Computed values

We ran PBEsol ΔSCF on r²SCAN+rVV10 geometries on a surface Zr atom (bonded to 6 O, and to O of the adsorbate; 1.3 Å below the adsorbate-free surface's top heavy atom; one of 2 alike) beside reacted acetic acid (split into C2H3O2 (on Zr) and H (on O)) on bare m-ZrO2(-111) surface (θ = 0.75 nm⁻²) (remark: its lab check passed, but had no case like this; other products may be lower; less sure for a transition metal in a compound) and found that its ΔE_B(Zr 3d5/2) relative to the substrate line is 0.08 eV.